Simulation summary

Crystal; Space group; Functional; Remark; Magnetic moment [μB per atom]
SrPb₃OSe₃; P4/mmm; r2SCAN+rVV10; -; 0.00
Cs₄LiMgFe₂(CN)₁₂; R-3m; DFT (r2SCAN); the magnetic order is undecided; 0.03
Hf₂Te₅; P-3m1; DFT (r2SCAN); -; 0.00
ScNi₄Si₃; P4/mmm; DFT (r2SCAN); -; 0.00
Sr2LaScO5; P21; DFT (r2SCAN); -; 0.00
Nd₃Tb₃CrBiTe; P-6; DFT (PBEsol); 4f moments left out; 0.00
ordered Ga₀.₅Al₀.₅Te; I-42d; r2SCANh; -; 0.00
KVMoO₆; Cm; r2SCAN+rVV10; -; 0.00